According to PET-MAD-S 1.6 (machine-learned potential), CdLa2N2 [I4/mmm] (remark: doubtful: it relaxed to a cell whose proportions differ from the given one's by over 8%) has a volume per atom of 20 Å^3/atom.
At the LDA level, ordered Cs0.5K0.5HI2 [I422] (at a pressure of 1.5 GPa) shows a volume per atom of 32 Å^3/atom.
According to MACE-MPA-0 (machine-learned potential), Tl2LiAgThO4 [Cm] has a volume per atom of 23 Å^3/atom.
According to HSE03, Mg4CuGa [I422] (-1.5% biaxial strain in the (100) plane) has a volume per atom of 19 Å^3/atom.